brookite TiO$_2$ (+1% biaxial strain in the (001) plane) was studied in GGA-PBEsol, where its lattice parameter along the a axis equals 5.167 Å, its b lattice parameter equals 9.265 Å, its c-axis lattice parameter equals 5.391 Å, its calculated density equals 4.111 g/cm^3, its average nearest-neighbor distance ⟨d$_{NN}$⟩ equals 1.884 Å and its shortest O–neighbor distance in the first coordination shell equals 1.862 Å. When TiO2 (oP24, Pbca) is measured, a = 9.19 Å (on the paper's own axes). When unstrained TiO2 (brookite, Pbca) is measured, the density is 4.11 g/cm³ (typical value for natural mineral).